Simulation summary

r²SCAN run on orthorhombic CrInZnS4 (#74), at 600 K finished: frequency ω at which the normalized cumulative κ_L reaches 50% = 42 1/cm, frequency ω at which the normalized cumulative κ_L reaches 90% = 130 1/cm
r²SCAN run on orthorhombic ordered Mg0.5Cd0.5S (#33), at 300 K finished: frequency ω at which the normalized cumulative κ_L reaches 50% = 32 1/cm, frequency ω at which the normalized cumulative κ_L reaches 90% = 79 1/cm
r²SCAN run on monoclinic YSeO3F (#14), at 300 K finished: frequency ω at which the normalized cumulative κ_L reaches 50% = 57 1/cm, frequency ω at which the normalized cumulative κ_L reaches 90% = 171 1/cm
r²SCAN run on Zn2GeSiN4 (P21), at 600 K finished: frequency ω at which the normalized cumulative κ_L reaches 50% = 71 1/cm, frequency ω at which the normalized cumulative κ_L reaches 90% = 126 1/cm
r²SCAN run on triclinic Tb2CuS2O14Te2 (#2), at 300 K finished: frequency ω at which the normalized cumulative κ_L reaches 50% = 45 1/cm, frequency ω at which the normalized cumulative κ_L reaches 90% = 199 1/cm
r2SCAN+rVV10 run on BiIn2Se4 (P4/nnc), at 300 K finished: frequency ω at which the normalized cumulative κ_L reaches 50% = 23 1/cm, frequency ω at which the normalized cumulative κ_L reaches 90% = 78 1/cm
r2SCAN+U run on CrSnO(BO3) (Pnma), at 300 K finished: frequency ω at which the normalized cumulative κ_L reaches 50% = 53 1/cm, frequency ω at which the normalized cumulative κ_L reaches 90% = 145 1/cm
r2SCAN+U run on tetragonal WCrBiO6 (#102), at 300 K finished: frequency ω at which the normalized cumulative κ_L reaches 50% = 57 1/cm, frequency ω at which the normalized cumulative κ_L reaches 90% = 321 1/cm